Calculated properties

* interstitial Ni in amorphous SiOCN containing 11% H, for q = +2, averaged over cells with only the lowest-energy site of each counted: DFT (r2SCAN) (remark: this method missed its lab check; the glass is a bond-switching model) shortest Ni–X distance (X = any atom) 2.04 Å
* Ni interstitial in a-HfAl2O5, for q = +1, averaged over cells with only the lowest-energy site of each counted: DFT (r2SCAN) (remark: this method missed its lab check; a learned potential made the glass) shortest Ni–X distance (X = any atom) 1.94 Å
* Ni interstitial in a-InGaZnO4, for q = +2, averaged over cells with only the lowest-energy site of each counted: DFT (r2SCAN) (remark: this method missed its lab check; a learned potential made the glass) shortest Ni–X distance (X = any atom) 1.99 Å
* an extra Ni atom in amorphous As2Se3, charge 0, mean over cells' lowest sites: DFT (r2SCAN) (remark: this method missed its lab check; a learned potential made the glass; the guest binds to a flaw of the glass in some cells) shortest Ni–X distance (X = any atom) 2.26 Å
* an extra Ni atom in amorphous Ta3N5, charge +2, mean over cells' lowest sites: DFT (r2SCAN) (remark: this method missed its lab check; a learned potential made the glass) shortest Ni–X distance (X = any atom) 1.96 Å